First-principles data

Within HSE06, lanthanum-doped tetragonal HfO2 (P42/nmc) with a dopant cation fraction of 12.5%, compensating oxygen vacancies at a site fraction of 3.12% and the dopants filling neighboring cation planes one by one along the polar phase's c direction (fully relaxed Hf28La4O62 supercell) (remark: not checked against measurements; the tetragonal cell is distorted, and is tetragonal only on average; the cell is held, and may deform if free) is found to have a mean high-frequency relative permittivity of 4.36.

Within r²SCAN, ZrO2:Tb (18.8 cat%) in the monoclinic P21/c phase with compensating V_O on 4.69% of sites (stress-free, Zr26Tb6O61 SQS supercell, one configuration) (remark: not checked against measurements) is found to have a mean high-frequency relative permittivity of 4.63.

Within r²SCAN, lanthanum and phosphorus co-doped HfO2, monoclinic P21/c polymorph, 6.25% and 6.25% of cation sites respectively (stress-free, Hf28La2P2O64 SQS supercell, one configuration) (remark: not checked against measurements) is found to have a mean high-frequency relative permittivity of 4.39.

Sn-substituted ZrO2 with the tetragonal P42/nmc structure and an Sn cation fraction of 6.25% (in-plane cell vectors of the polar phase's (111) plane scaled by 0% biaxial strain, own orientation of lowest energy, one special quasi-random Zr30Sn2O64 cell) was studied in r²SCAN (remark: not checked against measurements), where its mean high-frequency relative permittivity equals 5.03.

vacancy-compensated monoclinic P21/c HfO2 (6.25 cation% La, 1.56% of O sites vacant) with the dopants in successively filled adjacent cation layers perpendicular to [010] of the polar phase (fully relaxed Hf30La2O63 supercell) was studied in PBEsol (remark: not checked against measurements), where its mean high-frequency relative permittivity equals 4.95.

polar o-HfO2 co-doped on the cation sublattice with Ca (6.25%) and Nb (12.5%) (stress-free, Hf26Nb4Ca2O64 SQS supercell, one configuration) was studied in HSE06 (remark: not checked against measurements), where its mean high-frequency relative permittivity equals 4.53.

Within r2SCAN+rVV10, tetragonal P42/nmc HfO2 with Mg and Nb substituting 6.25% and 12.5% of the cations, respectively (stress-free, Hf26Nb4Mg2O64 SQS supercell, one configuration) (remark: not checked against measurements; the tetragonal cell is distorted, and is tetragonal only on average; the cell is held, and may deform if free) is found to have a mean high-frequency relative permittivity of 4.88.

Within LDA, tetragonal P42/nmc HfO2 with Sc and V substituting 3.12% and 3.12% of the cations, respectively (stress-free, Hf30ScVO64 SQS supercell, one configuration) (remark: not checked against measurements; the cell is held, and may deform if free) is found to have a mean high-frequency relative permittivity of 5.30.

tetragonal (P42/nmc) Hf0.75Zr0.25O2 with Mg on 6.25% of the cation sites and compensating vacancies on 3.12% of the O sites (stress-free, one quasi-random Hf23Zr7Mg2O62 cell) was studied in HSE06 (remark: not checked against measurements; the tetragonal cell is distorted, and is tetragonal only on average), where its mean high-frequency relative permittivity equals 4.37.